[r2SCAN+U] CUBICON-type Na3VP3O9N: NN P–O separation = 1.50 Å, NN P–N separation = 1.73 Å, NN V–O separation = 2.00 Å, NN Na–O separation = 2.32 Å
[r²SCAN] K3Au5Pb (Imma): NN Au–Pb separation = 2.72 Å, closest Au–Au contact distance = 2.76 Å, NN K–Au separation = 3.36 Å
[r2SCAN+U] La2CuTi3O10 (I-4m2): NN Ti–O separation = 1.79 Å, NN Cu–O separation = 1.99 Å, NN La–O separation = 2.50 Å
[r²SCAN] Mg2Pd2Pt4P (I4/mmm): NN Pt–P separation = 2.21 Å, NN Pd–P separation = 2.22 Å, NN Mg–Pd separation = 2.94 Å
[r²SCAN] Ra2ScOsO6 (Fm-3m): NN Os–O separation = 1.99 Å, NN Sc–O separation = 2.14 Å, NN Ra–O separation = 2.92 Å
[r²SCAN] Y3IrPt2Zn3 (P-62m): NN Ir–Zn separation = 2.62 Å, NN Pt–Zn separation = 2.78 Å, NN Y–Ir separation = 2.88 Å
[r²SCAN] SrBi2IrO6 (P2_1/c): NN Ir–O separation = 2.00 Å, NN Bi–O separation = 2.24 Å, NN Sr–O separation = 2.46 Å
[r²SCAN] Ga4Al3 (C2/m): closest Ga–Ga contact distance = 2.58 Å, NN Ga–Al separation = 2.71 Å